crystal & symmetry & system & theory & result \\
\hline
V2CoC & R3m & - & MS2 & mean density of states in a window of roughly ±0.2 eV centred on E$_F$ 0.837 states/eV per atom; mean magnitude of the group velocity on the Fermi surface 1.728 10⁵ m/s; spin polarization near E$_F$ -27.13 %; maximum local spin moment 1.450 μB \\
tetragonal ordered Ba$_{1.5}$Ca$_{0.5}$Mg & P4/mmm, No. 123 & - & AM05 & mean density of states in a window of roughly ±0.2 eV centred on E$_F$ 1.112 states/eV per atom \\
orthorhombic Sc$_2$ZrMg & Pmm2, No. 25 & - & GGA-PBEsol & mean density of states in a window of roughly ±0.2 eV centred on E$_F$ 1.381 states/eV per atom; mean magnitude of the group velocity on the Fermi surface 1.995 10⁵ m/s; polycrystalline shear modulus in the Voigt-Reuss-Hill approximation 29.91 GPa; Hill Young's modulus E$_H$ 76.91 GPa; direction-averaged Drude plasma frequency 2.840 eV; product of resistivity and electron mean free path, averaged over directions 14.61 10⁻¹⁶ Ω m² \\
BaPd2Cu3 & P6/mmm & - & r2SCAN+SOC & mean density of states in a window of roughly ±0.2 eV centred on E$_F$ 0.277 states/eV per atom \\
MoSi2-type Ti$_2$Pd & - & - & r²SCAN & mean density of states in a window of roughly ±0.2 eV centred on E$_F$ 0.590 states/eV per atom; mean magnitude of the group velocity on the Fermi surface 4.497 10⁵ m/s; direction-averaged Drude plasma frequency 4.577 eV; bare in-plane plasma frequency ω$_p$,ab 4.848 eV; c-axis unscreened plasma energy 3.979 eV; product of resistivity and electron mean free path, averaged over directions 11.29 10⁻¹⁶ Ω m² \\
Hf2ZrVN4 & P-6m2 & on the lattice of Hf2ZrTiN4 & HSE & mean density of states in a window of roughly ±0.2 eV centred on E$_F$ 0.431 states/eV per atom \\
hexagonal VWGe & P$\bar{6}$2m, No. 189 & - & HSE & mean density of states in a window of roughly ±0.2 eV centred on E$_F$ 0.311 states/eV per atom \\
tetragonal Ta$_3$MnRh$_4$ & I4/mmm, No. 139 & - & GGA-PBEsol & mean density of states in a window of roughly ±0.2 eV centred on E$_F$ 0.800 states/eV per atom; spin polarization near E$_F$ -11.99 %; polycrystalline shear modulus in the Voigt-Reuss-Hill approximation 101.2 GPa; Hill Young's modulus E$_H$ 266.3 GPa; elastic tensor component C$_{11}$ 377.4 GPa; elastic tensor component C$_{12}$ 111.6 GPa \\
cubic NiGe & P2$_1$3, No. 198 & - & r²SCAN & mean density of states in a window of roughly ±0.2 eV centred on E$_F$ 0.382 states/eV per atom \\
orthorhombic Al$_5$N$_2$As$_3$ & Imm2, No. 44 & - & HSE & mean density of states in a window of roughly ±0.2 eV centred on E$_F$ 0.022 states/eV per atom \\
monoclinic NiTi & P2$_1$/m, No. 11 & - & GGA-PBEsol & mean density of states in a window of roughly ±0.2 eV centred on E$_F$ 0.690 states/eV per atom; mean magnitude of the group velocity on the Fermi surface 2.093 10⁵ m/s \\
orthorhombic BaPtAu$_4$ & Cmmm, No. 65 & P = 1 GPa & GGA-PBEsol & mean density of states in a window of roughly ±0.2 eV centred on E$_F$ 0.284 states/eV per atom \\